We ran DFT-r2SCAN on CuO$_{2}$F [Pmn2$_{1}$] and found that its E$_{form}$ is -0.8 eV/atom. We ran DFT-r2SCAN on InTlCs$_{2}$F$_{6}$ [Fm$\bar{3}$m] and found that its E$_{form}$ is -2.8 eV/atom. We ran r2SCAN+rVV10 on Zn$_{3}$SrAs$_{3}$ [P6$_{3}$/m] and found that its E$_{form}$ is -0.5 eV/atom. We ran r2SCAN+U on TaSnNiO$_{6}$ [P4$_{2}$nm] and found that its E$_{form}$ is -2.1 eV/atom. When ZnFe$_{14}$Ge [Cmmm] is calculated with DFT-r2SCAN, the E$_{form}$ is 0.0 eV/atom. When RuCd$_{2}$MgO$_{6}$ [P2$_{1}$/c] is calculated with DFT-r2SCAN, the E$_{form}$ is -1.5 eV/atom. We ran DFT-r2SCAN on Cu3P [P-3m1] and found that its E$_{form}$ is 0.0 eV/atom. In experiments on Cu3P (P63cm), the formation enthalpy is -32 kcal/mol. We ran DFT-r2SCAN on ErSF [P4/nmm] and found that its E$_{form}$ is -3.4 eV/atom.